Simulation summary

When tetragonal CsNaLiTaS4 (space group I-4) (under an applied pressure of 3 GPa) is calculated with r2SCAN+D3(BJ)+SOC, the volume is 24.7 Å³ per atom.
When hexagonal Ti3Mo3Ge2Si (space group P-62m) (uniaxial strain ε = +1% along [0001]) is calculated with DFT-PBEsol, the volume is 15.2 Å³ per atom.